First-principles data

DFT (PBEsol) predicts that random substitution of aluminum by titanium in TiAl3 in I4/mmm (D022 lattice, 4% of Al sites (3.1 per 100 sites overall), SCF started from a ferromagnetic guess) (remark: relaxed without spin) has an average magnitude of the atomic magnetic moments of 0.00 μ_B and a max. abs. site magnetic moment of 0.04 μ_B. LDA on PBEsol geometries gives random substitution of ruthenium by manganese in Ru in P63/mmc (c = 12.0/100 per lattice site, FM starting guess) an average magnitude of the atomic magnetic moments of 0.00 μ_B and a max. abs. site magnetic moment of 0.05 μ_B. DFT (PBEsol) gives structurally amorphous Ni60Al15O25 (liquid-quenched, initial magnetic moments all aligned) (remark: its elements have begun to separate, so it may depend on the cell's size; a learned potential made the glass) an average absolute atomic magnetic moment of 0.37 μ_B and a maximum on-site moment magnitude of 0.88 μ_B. LDA on PBEsol geometries gives a random distribution of interstitial carbon in CoSi in P213 (c = 12.0/100 per lattice site, FM starting guess) (remark: the interstitials may not be on their most stable site; the lattice partly rebuilt itself on relaxing; a cell changed shape, which a film might not allow; not fully relaxed) an average magnitude of the atomic magnetic moments of 0.00 μ_B and a max. abs. site magnetic moment of 0.02 μ_B. r2SCAN on PBEsol geometries gives random substitution of copper by cobalt in Cu in Fm-3m (c = 12.0/100 per lattice site, FM starting guess) (remark: from only two cells; this functional tends to overestimate metals' moments) an average magnitude of the atomic magnetic moments of 0.22 μ_B and a max. abs. site magnetic moment of 1.85 μ_B. DFT (PBEsol) predicts that structurally amorphous Co65W35 (liquid-quenched, initial magnetic moments all aligned) (remark: not fully relaxed; a learned potential made the glass) has an average absolute atomic magnetic moment of 0.18 μ_B and a maximum on-site moment magnitude of 1.43 μ_B. r2SCAN on PBEsol geometries predicts that structurally amorphous Ni36Al24O40 (liquid-quenched, initial magnetic moments all aligned) (remark: its elements have begun to separate, so it may depend on the cell's size; one sample has a void; this functional tends to overestimate metals' moments; a learned potential made the glass) has an average absolute atomic magnetic moment of 0.28 μ_B and a maximum on-site moment magnitude of 1.15 μ_B. r2SCAN on PBEsol geometries gives random substitution of aluminum by niobium in AlNi in Pm-3m (starting from ferromagnetic order, with defects on 12% of aluminum positions, or 6.1 out of 100 sites in the crystal) (remark: some moments ended antiparallel, which may not be the lowest order; this functional tends to overestimate metals' moments) an average magnitude of the atomic magnetic moments of 0.01 μ_B and a max. abs. site magnetic moment of 0.58 μ_B.